At the rVV10 level, a neutral Se-on-Te antisite in TaWSe3Te [Imm2] (24-atom cell, from the pure elements) shows an energy of formation of -0.7 eV. According to DFT (r2SCAN), Rb-site Ba in tetragonal F4 Rb2 V1 [I4/mmm] (1-in-8 replacement) (remark: doubtful) has a net magnetic moment of the simulation cell (spin only) of 0.016 μB and a maximum local spin moment of 2.429 μB. At the r²SCAN+rVV10 level, a two-dimensional crystal of rhombohedral As2 Ca1 Ge2 [R3̄m] (2-layer-thick film) shows an energy of cleavage of 0.8 J/m². According to rev-vdW-DF2, a neutral Sn antisite on the Pd site (site 1 of 3) in orthorhombic Pd5 Sn1 [Cmmm] (palladium-rich, 36 atoms/cell) (remark: doubtful: it includes the strain energy of another functional's geometry) has an energy of formation of 2.0 eV.